DFT results

According to DFT (r2SCAN), Zr2InSb3 (P-4m2) has an absorption of a small sphere in water (400 to 700 nm) of 8.4 μm²/μm³ and an absorption of a small sphere in water (700 to 1350 nm) of 5.9 μm²/μm³.
According to DFT (r2SCAN), LaIrO4 (P2_1/c) has a mean Bader charge (La) of 2.21 e, a mean Bader charge (Ir) of 2.06 e and a mean Bader charge (O) of -1.07 e.
According to r²SCAN+rVV10, FrTlS4 (P1) has a nearest neighbours (S–S) of 2.05 Å, a nearest neighbours (Tl–S) of 2.92 Å and a nearest neighbours (Fr–S) of 3.51 Å.
At the DFT (r2SCAN) level, cubic double perovskite Ba2HoTaO6 shows a distance to the next valence band of 0.00 eV.
At the DFT (r2SCAN) level, SrRh3 (R-3m) shows a mean Bader basin volume (Sr) of 16.8 Å³ and a mean Bader basin volume (Rh) of 18.8 Å³.
At the r²SCAN+U level, NaCoInF6 (P-31c) shows a mean Bader basin volume (Na) of 8.4 Å³, a mean Bader basin volume (Co) of 9.3 Å³, a mean Bader basin volume (In) of 11.4 Å³ and a mean Bader basin volume (F) of 15.5 Å³.
According to r²SCAN+rVV10, Rb2Ce2USe6 (C2/m) has a net magnetic moment of 0.4 μB per atom.
According to DFT (r2SCAN), Sr2Cu2HfS5 (C2/m) has a hole mass (along b) of 0.42 m_e, a hole mass (at 8° from c) of 1.3 m_e and a hole mass (at 8° from the normal to the bc plane) of 2.0 m_e.
According to DFT (r2SCAN), RbHTeOF4 (C2/c) has a distance to the next valence band of 0.00 eV.
At the r²SCAN+U shifted to the HSE06 gap level, K2Co(NO2)2Cl2 (P-1) shows a refractive index at 589 nm (at 39° from b) of 1.56, a refractive index at 589 nm (at 48° from a) of 1.61 and a refractive index at 589 nm (at 47° from a) of 1.81.
At the DFT (r2SCAN) level, Pt5AuSi (P4/mmm) shows a mean Bader charge (Pt) of -0.37 e, a mean Bader charge (Au) of 0.05 e and a mean Bader charge (Si) of 1.79 e.
At the r²SCAN shifted to the HSE06 gap + spin-orbit coupling level, LuBi3O4Cl4 (Amm2) shows a refractive index at 589 nm (along a) of 2.44, a refractive index at 589 nm (along b) of 2.45 and a refractive index at 589 nm (along c) of 2.26.
According to DFT (r2SCAN), LaIrSn3 (Pmn2_1) has a colour CIELAB (L*) of 76, a colour CIELAB (a*) of 1, a colour CIELAB (b*) of 0.00 and a colour CIELAB (C*) of 1.
At the DFT (r2SCAN) level, YPt2Al (P6_3/mmc) shows a permittivity at 633 nm (ε1) of -5.2 and a permittivity at 633 nm (ε2) of 11.
At the DFT (r2SCAN) level, Sc4C2SeS (P-6m2) shows a formation energy of -1.5 eV per atom.
According to hybrid DFT (HSE06), CsNa2MnO4 (I-42m) has a computed least direct gap of 3.72 eV.
At the r²SCAN+rVV10 shifted to the HSE06 gap level, Cd2AsCl2 (P2_1/c) shows a refractive index at 589 nm (along b) of 2.43, a refractive index at 589 nm (perpendicular to the bc plane) of 2.45 and a refractive index at 589 nm (along c) of 2.57.
According to r²SCAN+rVV10, RbKSb2S4 (C2) has a bulk over shear modulus of 2.77, a longitudinal sound speed of 2.90 km/s, a transverse sound speed of 1.43 km/s, a mean sound speed of 1.61 km/s, a Debye temperature of 154 K and a minimum lattice thermal conductivity of 0.33 W/(m K).
At the DFT (r2SCAN) level, MnRh3Ga4 (P4/mmm) shows a reflectance (450 nm) of 48 %, a reflectance (550 nm) of 47 %, a reflectance (633 nm) of 50 % and a reflectance (650 nm) of 52 %.
At the DFT (r2SCAN) level, Ti4MoCo3 (P4/mmm) shows a resistivity times mean free path along worst axis of 17.5 ×10⁻¹⁶ Ω m² and a spin polarisation of current of 23 %.
At the r²SCAN+rVV10 level, MgHg2S3 (Cmc2_1) shows a gap slope with pressure of 36.9 meV/GPa, a computed gap slope with log volume of -2.25 eV, a computed least direct gap slope with log volume of -2.25 eV and a hydrostatic bulk modulus of 60.9 GPa.
According to hybrid DFT (HSE06), Li2Sn(OH)6·2H2O (P2_1/c) has a computed least direct gap of 6.36 eV, a computed band gap with spin-orbit coupling of 6.33 eV and a computed least direct gap with spin-orbit coupling of 6.36 eV.
At the DFT (r2SCAN) level, LaGe3N5 (P2_12_12_1) shows a mean Bader basin volume (La) of 20.2 Å³, a mean Bader basin volume (Ge) of 8.8 Å³ and a mean Bader basin volume (N) of 14.9 Å³.
According to DFT (r2SCAN), CsZrBS4 (P2_1/m) has an electron density of states mass of 1.9 m_e, an effective density of conduction states at 300 K of 6.7e+19 per cm³, a distance to the next conduction band of 0.32 eV, a hole mass of 0.99 m_e, a hole density of states mass of 3.8 m_e and an effective density of valence states at 300 K of 1.9e+20 per cm³.